First-principles data

We ran DFT-HSE06 on tetragonal SnMoO$_4$ (I4$_1$md) (remark: not the ground state) and found that its volume is 12 Å³/atom. We ran r²SCAN+rVV10 on tetragonal TiNi$_2$Cu (I$\bar{4}$m2) and found that its volume is 12 Å³/atom. We ran DFT-r2SCAN on chalcopyrite Ga$_2$PAs and found that its volume is 21 Å³/atom. When CdI2-type HfS$_2$ (at 2 GPa) is calculated with rev-vdW-DF2, the volume is 21 Å³/atom.